Simulation summary

calcium copper zinc oxide Ca7CuZn8O16 (Pmn21)
functional: r2SCANh
volume: 11.8 Å³ per atom

Pd-Cu-Ag-Au compound Pd2Cu10AgAu11 (P4mm), (001) face
functional: DFT (r2SCAN)
surface energy: 0.89 J/m²

silver iridium telluride AgIrTe4 (P2/m)
functional: r2SCAN+rVV10
bulk modulus: 45 GPa

RbBa2PBr2 (P63/mmc)
functional: DFT (r2SCAN)
density: 3.93 g/cm³
energy above competing phases: 9 meV/atom
cohesive energy: 3.70 eV/atom

Ba2SrAgAsTe2 (P63/mmc)
functional: r2SCAN+rVV10
net moment: 0.00 μB per atom

Ta10Ni2Rh3 (Pnnm)
functional: DFT (r2SCAN)
calculated band gap: 0.00 eV

Co-Pt compound Co2Pt7 (P-31m)
functional: DFT (r2SCAN)
largest atomic moment: 2.26 μB
magnetisation: 0.56 T
size of the spin polarisation at Fermi level: 14 %
lead of parallel spins over the best other order: 15 meV per magnetic atom

ScTi3Sn7SbO16 (P2/m)
functional: DFT (r2SCAN)
density: 5.31 g/cm³
energy above competing phases: 46 meV/atom
cohesive energy: 5.40 eV/atom

sodium yttrium telluride NaYTe2 (R-3m)
functional: r2SCAN+rVV10
volume: 31.1 Å³ per atom

Sr6PbGeO2 (Cmcm)
functional: DFT (r2SCAN)
remark: without spin-orbit coupling
calculated band gap: 0.25 eV

cobalt scandium chromium oxide CoScCrO4 (Imma), start: r²SCAN
functional: spin-polarised G₀W₀@r2SCAN (with r2SCAN+U's spin-orbit coupling added)
band gap by G0W0 from r2SCAN with spin-orbit coupling: 2.70 eV
splitting of the conduction edge between the spins by G0W0 from r2SCAN with spin-orbit coupling: 0.60 eV
margin from the conduction edge up to the lowest empty d level by G0W0 from r2SCAN with spin-orbit coupling: 0.00 eV

bismuth antimonide (BiSb) (R3m)
functional: r2SCAN+D4
elongation of the equilibrium shape: 1

LiGe2N3 (Cmc21)
functional: DFT (r2SCAN)
density: 4.86 g/cm³
cohesive energy: 4.40 eV/atom

cesium scandium telluride Cs2Sc9Te12 (P-31m)
functional: DFT (r2SCAN)
volume: 32.2 Å³ per atom

magnesium iron molybdenum oxide Mg8FeMo15O32 (R-3m)
functional: r2SCAN+U
shear modulus: 47 GPa
Young's modulus: 127 GPa

BAs3N (P1), neutral vacant nitrogen site (VN)
functional: DFT (r2SCAN)
change of the net moment by a vacancy: 0.00 μB